Q: What does rev-vdW-DF2 give for the reaction Cu(P(CH3)3)(Cp)* + H* → Cu(P(CH3)3)* + CpH* on Al-terminated θ-CuAl2(001) precovered with 16.4 H per nm² (surface cell area 1.83 nm²) (remark: the barrier may be too high, as the path starts above the reactants' lowest state; the surface itself rearranges; the layer rearranges into a higher form than its reference, and a lower one may exist; may include a further rebuilding of the surface; DFT didn't follow the whole path)?
A: The Cu-C distance in the transition state (breaking bond) is 2.12 Å, the C-H distance in the transition state (forming bond) is 3.13 Å, the magnitude of the transition state's imaginary frequency (rigid slab) is 23 cm-1 and the zero-point correction to the forward barrier is -0.05 eV.